AcCr4Am3O12 [Pm, No. 6] by r2SCAN+U → occupation n_6d per Am atom 1.1, centroid of the occupied Am 6d PDOS (E_VBM = 0) -4.66 eV, occupation n_5f per Am atom 6.2, centroid of the occupied Am 5f PDOS (E_VBM = 0) -0.86 eV, occupation n_2p per O atom 4.9, centroid of the occupied O 2p PDOS (E_VBM = 0) -4.19 eV
HfFe6Sn6 [P6/mmm, No. 191] by r2SCAN meta-GGA → occupation n_5p per Sn atom 2.9, occupied Sn 5p band center relative to the Fermi level -3.84 eV
Pt2Ag7Au2 [C2/m, No. 12] by r2SCAN meta-GGA → occupation n_5d per Pt atom 9.3, occupied Pt 5d band center relative to the Fermi level -2.33 eV, occupation n_4d per Ag atom 9.9, occupied Ag 4d band center relative to the Fermi level -4.43 eV, occupation n_5d per Au atom 9.8, occupied Au 5d band center relative to the Fermi level -4.46 eV
Ba3Sr3Sb4As2 [P-62m] by r2SCAN+rVV10 → occupation n_4s per As atom 1.8, centroid of the occupied As 4s PDOS (E_VBM = 0) -9.96 eV, occupation n_4p per As atom 4.5, centroid of the occupied As 4p PDOS (E_VBM = 0) -1.88 eV
Na3GaCr2S6 [C2/m] by r2SCAN meta-GGA → occupation n_4s per Ga atom 1.0, centroid of the occupied Ga 4s PDOS (E_VBM = 0) -6.88 eV, occupation n_4p per Ga atom 1.7, occupation n_3d per Cr atom 4.6, centroid of the occupied Cr 3d PDOS (E_VBM = 0) -1.72 eV, occupation n_3p per S atom 4.9
RhPt2 [P-3m1, No. 164] by r2SCAN meta-GGA → occupation n_4d per Rh atom 8.1, occupied Rh 4d band center relative to the Fermi level -2.85 eV, occupation n_5d per Pt atom 8.9, occupied Pt 5d band center relative to the Fermi level -3.60 eV
Y2PtAl3 [R-3m, No. 166] by r2SCAN meta-GGA → occupation n_4d per Y atom 2.2, occupied Y 4d band center relative to the Fermi level -2.18 eV, occupation n_5d per Pt atom 9.0, occupied Pt 5d band center relative to the Fermi level -3.81 eV, occupation n_3p per Al atom 2.3, occupied Al 3p band center relative to the Fermi level -3.17 eV
Li3AgAt4 [I-42m, No. 121] by r2SCAN+rVV10 → occupation n_4d per Ag atom 9.9, centroid of the occupied Ag 4d PDOS (E_VBM = 0) -2.57 eV, occupation n_6p per At atom 5.6, centroid of the occupied At 6p PDOS (E_VBM = 0) -1.47 eV
SrCu2SbAs [P4/nmm, No. 129] by r2SCAN meta-GGA → occupation n_3d per Cu atom 9.8, occupied Cu 3d band center relative to the Fermi level -3.16 eV, occupation n_5s per Sb atom 1.7, occupied Sb 5s band center relative to the Fermi level -9.73 eV, occupation n_5p per Sb atom 4.4, occupied Sb 5p band center relative to the Fermi level -2.95 eV
Fe2AsTe3 [Pm, No. 6] by r2SCAN meta-GGA → occupation n_5s per Te atom 1.8, occupied Te 5s band center relative to the Fermi level -12.08 eV, occupation n_5p per Te atom 4.1, occupied Te 5p band center relative to the Fermi level -3.97 eV
MgPd4Ga2Al [R-3m, No. 166] by r2SCAN meta-GGA → occupation n_3p per Al atom 2.1, occupied Al 3p band center relative to the Fermi level -4.39 eV
CsAuTl [P2_1/c, No. 14] by r2SCAN meta-GGA → occupation n_5p per Cs atom 5.9, occupied Cs 5p band center relative to the Fermi level -10.12 eV, occupation n_5d per Au atom 9.7, occupied Au 5d band center relative to the Fermi level -4.18 eV, occupation n_6s per Tl atom 1.7, occupied Tl 6s band center relative to the Fermi level -6.39 eV